Calculated properties

| Compound | Symmetry | System | Method | Volume [Å³ per atom] |
|---|---|---|---|---|
| intermetallic Hf3Ni3Pt9In | P-6m2 | - | r2SCAN | 15.3 |
| CaTbFeCoSi4 | P2_1/m | - | r2SCAN | 16.5 |
| Rb2Ba6CuTa3Nb6O30 | P2/m | - | r2SCAN | 15.4 |
| Hg2InGa2AlS8 | P2 | - | HSE06+D3 | 22.3 |
| SrSc2Se4 (strontium scandium selenide) | P2/m | spin polarisation off | HSEsol | 26.4 |
| Zn2SiS4 | Pnma | - | HSE06+D3 | 20.6 |
| MgAl4O7 | C2/c | - | HSEsol | 11.1 |
| intermetallic ReOsPt2Ag2 | P2/m | - | r2SCAN | 15.4 |
| In7AlP8 | F-43m | - | r²SCAN+rVV10 | 24.8 |
| Hf2Zr5B4N4 | P3m1 | - | r2SCAN | 12.1 |
| MgTc2O8 (magnesium technetium oxide) | P-3m1 | - | r2SCAN | 16.1 |
| intermetallic ZrPdCuAu | Pmn2_1 | - | r2SCAN | 16.2 |
| MgSnN2 | Pna21 | - | HSE06 | 13.8 |
| intermetallic KBi2 | Cmcm | - | r²SCAN+rVV10 | 37.6 |
| intermetallic Ta6Pd16Al7 | Fm-3m | - | LDA | 14.7 |
| Sc2Th2CN3 | R-3m | - | r2SCAN | 15.0 |
| Y3PON4 | I4/mcm | - | r2SCAN | 11.9 |
| ZnAl6GeP8 | Cm | - | r2SCAN | 20.4 |
| intermetallic Hf8Cu5Pb2 | Cmmm | - | r2SCAN | 19.6 |
| Si3O5S | C2/m | - | r²SCAN+rVV10 | 19.5 |
| BaPbAl4O2(BO3)4 | P-1 | - | r2SCAN | 12.9 |
| Cs4NaBiNbO3 | Cmc2_1 | - | r²SCAN+rVV10 | 37.7 |
| Li2TiN2 (lithium titanium nitride) | P4_2/nmc | - | r2SCAN | 10.1 |
| Ta16CuGe4C8Se8 | P6_3/mmc | - | r2SCAN | 15.8 |
| AlMoO5 | C2/c | - | r²SCAN+U | 13.5 |
| intermetallic SrRuSn2 | Cmcm | - | r2SCAN | 24.4 |
| intermetallic Ir3ZnGa2 | P-3m1 | - | r2SCAN | 13.7 |
| Zn2Ti3Ta2O13 (zinc titanium tantalum oxide) | P-1 | - | r2SCAN | 11.0 |
| CuZn10InS12 (copper zinc indium sulfide) | P31m | - | r²SCANh | 19.9 |
| HgMnWO6 (mercury manganese tungsten oxide) | P312 | - | r²SCAN+U | 12.2 |
| Nb6BiTe | P4mm | - | r2SCAN | 21.3 |
| CuZn32Se32 (copper zinc selenide) | R3m | - | r2SCAN | 22.7 |